DFT results

ordered Ga0.5Al0.5As [P3m1] was studied in PBEsol, where its computed electronic band gap equals 0.70 eV.
Ga2InN3 [R3] (+1.6% axial strain along [0001] at fixed cross-section) was studied in HSE06@PBE, where its computed electronic band gap equals 1.78 eV.